DD-RSH-CAM predicts that a P_{As} center in ordered Ga0.875Al0.125As (space group F-43m) (ordered alloy, 16e Wyckoff site, mixed Al1Ga3 coordination shell, average bond length 2.45 Å) has an only stable charge state q of 0.00 e. hybrid DFT (HSE06) predicts that an O_{Se} center in ordered Mg0.125Zn0.875Se (space group F-43m) (ordered alloy, 16e Wyckoff site, mixed Zn3Mg1 coordination shell, average bond length 2.47 Å) has an only stable charge state q of 0.00 e.